Computed values

We ran HSE06 on Ta₂Ba₃O₈ in R-3m and found that its calculated Eg is 6.1 eV.
When GdSi2 on SiGe(110) is calculated with r2SCAN with HSE06 band edges (remark: 4f levels left out), the electron barrier height is 0.910 eV and the hole barrier height is 0.124 eV.
We ran r2SCAN+rVV10 with HSE06 band edges on P-4m2 AlInAs2(112) [zincblende (110)] on I-42d CdSnP2(110), fit 2 and found that its valence band lineup (AlInAs₂ measured from CdSnP₂) is 0.191 eV and its conduction band lineup (AlInAs₂ measured from CdSnP₂) is 0.390 eV.
We ran r2SCAN+rVV10 with HSE06 band edges on rhombohedral InGaZnO₄(11-20) covered by hexagonal SrAgP(0001) and found that its valence band lineup (SrAgP measured from InGaZnO₄) is 2.81 eV and its conduction band lineup (SrAgP measured from InGaZnO₄) is 0.763 eV.
We ran r2SCAN+rVV10 on a tetragonal ZnGa₂Se₄(100)/orthorhombic Rh₂O₃(100) junction and found that its W_sep is 0.792 J/m^2, its minimum interfacial distance is 2.36 Å and its dipole potential step across the interface is 1.30 eV.
When Pd(001) on fluorite-type CaF₂(110) is calculated with r2SCAN+rVV10, the equilibrium interfacial distance d0 is 2.49 Å.
We ran r2SCAN+rVV10 on an orthorhombic SrZrO₃(001)/cuprite Cu₂O(110) junction and found that its minimum interfacial distance is 1.80 Å.
We ran r2SCAN+rVV10 on Pnma TiSi(110) on Fm-3m CaS(100) and found that its minimum interfacial distance is 2.45 Å and its dipole potential step across the interface is 0.979 eV.
When a hexagonal Mg(0001)/fcc Cu(111) junction is calculated with r2SCAN+rVV10, the W_sep is 2.38 J/m^2, the minimum interfacial distance is 2.47 Å and the work function difference (Mg minus Cu) is -1.02 eV.
We ran r2SCAN+rVV10 on a rhombohedral NaYS₂(10-14)/cubic Si(100) junction and found that its minimum interfacial distance is 2.27 Å.
When tetragonal MgH₂(110) covered by cubic GaSb(110), coincidence cell 2 is calculated with r2SCAN+rVV10 with HSE06 band edges, the valence band lineup (GaSb measured from MgH₂) is 3.34 eV and the conduction band lineup (GaSb measured from MgH₂) is -0.921 eV.
We ran r2SCAN+rVV10 on Fm-3m Pb(111) on P-4m2 HgCdTe2(112) [zincblende (110)] and found that its minimum interfacial distance is 2.91 Å and its dipole potential step across the interface is -0.966 eV.
When a trigonal Rb₂PtC₂(10-10)/trigonal HfS₂(0001) junction is calculated with r2SCAN+rVV10, the W_sep is 0.465 J/m^2, the minimum interfacial distance is 3.17 Å and the dipole potential step across the interface is -3.39 eV.
We ran r2SCAN+rVV10 with HSE06 band edges on cubic Si(100) covered by cubic K₂Pt(111) and found that its valence band lineup (K₂Pt measured from Si) is -0.929 eV and its conduction band lineup (K₂Pt measured from Si) is -0.220 eV.
We ran r2SCAN on NiPd2 in I4/mmm and found that its volume is 14 Å³/atom.
We ran r2SCAN on a-ZrO₂ covered by Sb₃Pt (remark: a learned potential made the glass) and found that its work function of the metal surface exposed by separating the interface is 4.47 eV and its unrelaxed W_sep is 0.281 J/m^2.